Computed values

According to vdW-DF2, Lu incorporated on the Y sublattice (next to 1 Sc, 8 Y and 4 Zn) in Y2ScZn (P4mm) (1 in 16) (remark: doubtful: it includes the strain energy of another functional's geometry) has a substitution energy E_sub of 0.07 eV.